Calculated properties

TiTaRuCo5 [Pmm2], +1% biaxial strain in the (100) plane by PBEsol => density of states within about 0.2 eV of the Fermi level 1.155 states/eV per atom, energy relative to the unstrained cell 2.508 meV/atom, mean in-plane stress, positive in tension 3.561 GPa
C4 Mo1 Ti2 Zr1 [C2/m], -1% biaxial strain in the (001) plane by PBEsol => density of states within about 0.2 eV of the Fermi level 0.343 states/eV per atom